r2SCAN+SOC gives neutral v_Zr in ZrTiPd (P4/mmm) (supercell of 54 atoms) a D(E) averaged from about 0.4 eV below to about 0.4 eV above EF of 0.803 states/eV per atom.

r²SCAN predicts that Zr3Sn (Cmcm) has a unit-cell parameter a of 6.702 Å, a unit-cell parameter b of 10.30 Å, a cell parameter along the c axis of 5.181 Å, a ρ_calc of 7.288 g/cc, an average distance from each atom to its closest neighbor of 2.989 Å and a separation of the closest pair of atoms of 2.976 Å.